Simulation summary

Formula  Space group  Theory  Formation energy from the elements [eV/atom]
cesium sodium vanadium telluride (CsNaVTe3)  Cmcm, No. 63  r2SCAN+rVV10  -0.82
CaMnOS  Cmc21, No. 36  DFT-r2SCAN  -2.21
SnAs4Se7  P-3m1, No. 164  r2SCAN+rVV10  -0.14
KLuMo2O8  P-3m1  DFT-r2SCAN  -2.60
MgIrPt2 intermetallic  Cmmm, No. 65  DFT-r2SCAN  -0.47
NiIn6Bi2 intermetallic  P-62m, No. 189  r2SCAN+rVV10  0.00
SrPdZn2 intermetallic  R-3m, No. 166  DFT-r2SCAN  -0.47
cesium thallium iron oxide (Cs2TlFeO4)  I-4, No. 82  r2SCAN+U  -1.43
ZrNiAuAl intermetallic  P-6m2, No. 187  DFT-r2SCAN  -0.63
CrAu14Sn intermetallic  Amm2, No. 38  DFT-r2SCAN  -0.01
Na3Sr2EuSb2As  Amm2, No. 38  r2SCAN+rVV10  -1.02
Ba3Ca3As4P2  P-62m, No. 189  r2SCAN+rVV10  -1.23